Simulation summary

Compound	Case	Theory	Remark	Initial-state O 1s binding energy relative to the average for oxygen in the defect-free film [eV]	O 1s binding energy shift in the initial-state approximation, relative to the same atom without the defect [eV]
low-density non-crystalline InGaZnO4 (mass density 4.75 g/cm³)	O atom (bonded to 3 In; 3.07 Å from the defect) at interstitial H (charge -1; as H on metal; nearest metals Ga at 1.5 Å, In at 3.0 Å, Ga at 3.2 Å, Ga at 3.4 Å and Ga at 3.5 Å)	r2SCAN	not checked against measurements; a learned potential made the glass; usually not the lowest form at this charge; without the cell's charged background, about 0.2 eV higher per unit of positive charge; with the core hole its sign may differ	-0.38	0.03